[r2SCAN] GeSi7 (space group I-43m): calculated VBM–CBM gap = 0.76 eV
[r²SCAN+rVV10] CuTh4Se3 (space group I4/mmm, No. 139): calculated VBM–CBM gap = 0.00 eV
[DD-r²SCANH] akimotoite (magnesium metasilicate) (space group R-3, No. 148): calculated VBM–CBM gap = 10.29 eV [lab value: MgSiO3 (enstatite, Pbca): band gap = 8.8 eV (300 K, normal-incidence specular reflectance)]
[HSE06] Ba5OS4 (space group R-3m): calculated VBM–CBM gap = 3.09 eV
[r2SCAN] Ag4(SO4)Te (space group P213): calculated VBM–CBM gap = 1.26 eV
[HSE06] MgFeGaO4 (space group P4122, No. 91): calculated VBM–CBM gap = 3.24 eV
[G0W0 with spin-orbit coupling] Sr2Nb2O7 (strontium pyroniobate) (space group P-1, No. 2): calculated VBM–CBM gap = 5.63 eV [lab value: Sr2Nb2O7 (layered perovskite, Cmc21): band gap = 3.9 eV]
[HSE06] Ca4HfN4 (space group P-1): calculated VBM–CBM gap = 2.14 eV
[r²SCANh] BaB2S4 (space group Cc, No. 9): calculated VBM–CBM gap = 3.66 eV
[HSE06+D3] Cu2SiS3 (space group Cmc21, No. 36): calculated VBM–CBM gap = 2.49 eV [lab value: Cu2SiS3 (phase not stated): band gap = 2.56 eV]
[r²SCAN+rVV10] Ac3Zn2Si4 (space group C2/m, No. 12): calculated VBM–CBM gap = 0.00 eV
[r2SCAN] MgPd2Si (space group Cmcm, No. 63): calculated VBM–CBM gap = 0.00 eV
[HSE06] Mg2Zr5O12 (space group P-1, No. 2): calculated VBM–CBM gap = 5.65 eV
[G0W0 with spin-orbit coupling] Mg4Te3Se (space group P-4m2, No. 115): calculated VBM–CBM gap = 3.69 eV
[r2SCAN] Nd6IrO12 (space group R-3, No. 148) (remark: 4f levels left out): calculated VBM–CBM gap = 1.04 eV
[r²SCAN+rVV10] Tl2CdSnTe4 (space group I-42m): calculated VBM–CBM gap = 0.53 eV